Simulation summary

Bi3Sb9Se10Cl2Te6 (P1), close pair / r²SCAN+D3(BJ) (remark: doubtful: the reference from which the result counts may be unsound) / binding energy E$_{b}$ of the defect pair (negative for attraction) -0.163 eV
La$_{6}$Cu$_{3}$Zn$_{10}$In$_{2}$Ga$_{9}$ (P1), middle pair / DFT (LDA) (remark: doubtful: it includes the strain energy of another functional's geometry) / binding energy E$_{b}$ of the defect pair (negative for attraction) 0.206 eV
Zr6V5BiC2 (R3m), far pair / r²SCAN+rVV10+SOC (remark: doubtful: it includes the strain energy of another functional's geometry) / binding energy E$_{b}$ of the defect pair (negative for attraction) 0.517 eV
TaTi9Rh6 (P4/mmm), middle pair / r²SCAN+SOC (remark: doubtful: it includes the strain energy of another functional's geometry) / binding energy E$_{b}$ of the defect pair (negative for attraction) 0.044 eV
Ca2Mg25Sc18Ru9 (Pm), far pair / DFT-HSE06 (remark: doubtful: it includes the strain energy of another functional's geometry) / binding energy E$_{b}$ of the defect pair (negative for attraction) 0.176 eV
Mg$_{8}$C$_{8}$GeN$_{15}$ (P1), middle pair / DFT-r2SCAN / binding energy E$_{b}$ of the defect pair (negative for attraction) -2.472 eV
Ge$_{3}$Bi$_{10}$Se$_{2}$Te$_{21}$ (Cm), middle pair / DFT-HSE06 (remark: doubtful: it includes the strain energy of another functional's geometry) / binding energy E$_{b}$ of the defect pair (negative for attraction) -0.378 eV
MnIr5Sn6 (P-31m), middle pair / CHGNet 0.3.0 (machine-learned potential) / binding energy E$_{b}$ of the defect pair (negative for attraction) 0.019 eV
Ga$_{6}$Al$_{3}$As$_{5}$TeSb$_{3}$ (P31m), middle pair / PET-OMAD-S (machine-learned potential) / binding energy E$_{b}$ of the defect pair (negative for attraction) 0.122 eV
Ag$_{8}$Al$_{7}$Sn (C2/m), close pair / DFT-PBEsol (remark: doubtful) / binding energy E$_{b}$ of the defect pair (negative for attraction) 0.034 eV
Hg$_{7}$BiO$_{8}$ (Cm), far pair / r²SCAN+D3(BJ) (remark: doubtful) / binding energy E$_{b}$ of the defect pair (negative for attraction) -1.402 eV
Y$_{3}$CuSnSeS$_{6}$ (P6$_{3}$), far pair / AM05 (remark: doubtful: it includes the strain energy of another functional's geometry) / binding energy E$_{b}$ of the defect pair (negative for attraction) -0.049 eV
ZrV$_{7}$C$_{4}$S$_{4}$ (C2/m), close pair / OFR2 (remark: doubtful: it includes the strain energy of another functional's geometry) / binding energy E$_{b}$ of the defect pair (negative for attraction) -0.152 eV
Rb$_{6}$In$_{5}$GeAs$_{6}$ (P1), far pair / DFT-r2SCAN (remark: doubtful) / binding energy E$_{b}$ of the defect pair (negative for attraction) -0.010 eV
RuSi7Ge8 (Cm), close pair / rMS-RPBEl (remark: doubtful: it includes the strain energy of another functional's geometry) / binding energy E$_{b}$ of the defect pair (negative for attraction) 0.201 eV
Ca$_{9}$Ag$_{18}$Cd$_{2}$Ga$_{16}$ (C2/m), far pair / MACE-MPA-0 (machine-learned potential) / binding energy E$_{b}$ of the defect pair (negative for attraction) -0.003 eV